Computed values

TaMo3S5Te3 in Pm was studied in PBE+D3(BJ), where its shortest distance from Ta to its first shell of neighbours equals 2.396 Å and its longest distance from Ta to its first shell of neighbours equals 2.396 Å.